DFT results

1. BaPb$_3$ [R$\bar{3}$m], applied [0001]–[11$\bar{2}$0] shear of +1.5%: DFT-PBE density of states within about 0.4 eV of the Fermi energy 0.538 states/eV per atom, ΔE vs. the undeformed cell 0.413 meV per atom, stress in shear 0.253 GPa
2. ZrNb$_5$CN$_5$ [P4mm], [001] axis strained by +1.6%, remaining dimensions unchanged: DFT-PBEsol density of states within about 0.4 eV of the Fermi energy 0.457 states/eV per atom, longitudinal stress in uniaxial tension (+) or compression (−) 8.129 GPa